rev-vdW-DF2 predicts that the reaction Rh(C2H4)2(acac)* → Rh(C2H4)(acac)* + C2H4* on Rh(111) precovered with 23.5 B per nm² (1.57 nm² cell, acac: acetylacetonate) (remark: this method missed its lab check on clean surfaces' barriers; an adsorbed state may be short-lived; the layer has a lower arrangement that the search missed; the surface itself rearranges; the search may have missed a lower arrangement of the layer) has an activation barrier relative to the adsorbed reactant of 0.30 eV.
rev-vdW-DF2 predicts that the band of the Si-Cl stretch of Cl bonded to Si (one mode per cell) at the reacting site after the step SnCl4(g) → SnCl3* + Cl* (at two bonded surface atoms (bare Si and bare Si)) on otherwise hydrogen-covered silicon (110) face (lateral cell size 1.3 nm²) (remark: not checked against measurements; the product may have lower forms) has an infrared intensity I_⊥ (per cell, field perpendicular to the surface plane) of 5.0 km/mol.
RPBE//r2SCAN+rVV10 predicts that the reaction O-H* + InCl3 → O-InCl2* + HCl (first ligand exchange) on hydroxylated β-Ga2O3(010) with 5.8 terminal and 5.8 bridging OH/nm² (1.37 nm² slab cell) (remark: not checked against measurements; a more strongly bound state lies off this path) has an E_ads before reaction (negative = bound) of -0.09 eV.
HSE06 on r2SCAN geometries gives an O atom (bonded to 3 Ga; 3.91 Å from the defect) at an O vacancy holding one H (charge +1; as H on metal; the missing O was bonded to 2 In and 2 Ga; nearest metals Ga at 2.1 Å, In at 2.2 Å, Ga at 2.4 Å, In at 2.9 Å and In at 3.4 Å) in a-In-Ga-O (cation ratio In:Ga = 1:1) (remark: such values missed their lab check; a learned potential made the glass; the structure isn't a minimum in HSE06) a C_Q(¹⁷O) of 4.96 MHz.
r2SCAN predicts that a substitutional vanadium impurity at the boron site in BN (F-43m) (spin state with total moment 2 μB for defect charge 0 and 3 μB for defect charge -1) (remark: such values missed their lab check) has a photoluminescence linewidth at 0 K for recombination of a valence-band hole with the defect in charge state -1 of 0.50 eV.
HSE06 on r2SCAN geometries predicts that Sb-substituted InGaZnO4 (R3m, 25% of the Zn sublattice, 3.1×10²¹ cm⁻³) (crystal with separate Ga and Zn layers, periodic neutral impurities, cell held at the host r2SCAN lattice, point group 1 at the dopant, SOC neglected) (remark: not checked against measurements; the host is distorted throughout the cell; another form is close in energy, and other methods may prefer it; the valence band edge is ill-defined) has a calculated ⟨E⟩ − E_VBM of the Sb s gap level of 1.27 eV, a calculated antimony s gap-level bottom, from the VBM of 0.96 eV, a calculated Sb s gap-band top above the valence-band top of 1.40 eV, an occupation of the in-gap Sb s state of 100 % and a fraction of the Sb s level in the band gap residing on Sb of 32 %.
ωB97M-V/SMD//B3LYP-D4 predicts that the transformation of Si(CH3)2(CH2Cl)(OSiH3) plus HF into SiF(CH3)2(CH2Cl) plus SiH3(OH) under aqueous conditions (undissociated solutes at 1 mol L⁻¹ in pure water, no explicit solvent molecules) (remark: checked against only a few measurements; the continuum hydrates HF too weakly) has a ΔG at 25 °C of -31.1 kJ mol⁻¹ and an E_el(products) − E_el(reactants) of -23.9 kJ mol⁻¹.
HSE06 ΔSCF on r2SCAN geometries gives a complex of a substitutional scandium impurity at the hafnium site and an oxygen-site vacancy (ScHf–VO) in monoclinic HfO2 (P2_1/c) (charge -1, on the O site with 4 Hf at 2.14 to 2.25 Å, atom: Sc with 6 O at 2.06 to 2.31 Å, part of the defect) (remark: such values missed their lab check, which had only other elements) a Sc 2p BE shift referenced to the scandium-on-hafnium defect with charge -1 of -0.89 eV.